DFT results

With PBEsol+SOC, we obtain for a Ti substitutional on Co in B2 cobalt monosilicide (25% Ti doping) a density of states within about 0.4 eV of the Fermi energy of 0.710 states/eV per atom, a total magnetic moment per cell of 1.101 Bohr magnetons, a largest local magnetic moment (spin contribution) of 0.397 Bohr magnetons and a highest atom-resolved orbital moment m_L in absolute value of 0.021 Bohr magnetons.
Calculations on an Y substitutional on Sc (site 3 of 3) in scandium indium nitride Sc3InN4 (Cmmm, no. 65) (1-in-12 replacement) with DFT (r2SCAN) yield a cell length a of 6.454 angstrom, a b of 12.94 angstrom, a lattice parameter c of 4.569 angstrom, an average distance from the impurity site to the 6 nearest atoms of 2.355 angstrom and a relative variation of the volume per atom of 1.801 %.
Calculations on the (001) surface of Lu2ZrO5 (Cmcm) (16.1 Å film) with mBEEF yield a calculated E_gap of 3.6 eV.
With MACE-MPA-0 (machine-learned potential), we obtain for the Co-Zn-Sn compound Co2ZnSn4 (R-3m, no. 166) a frequency of the lowest Γ-point optical mode (negative values denote imaginary frequencies) of 65.46 1/cm.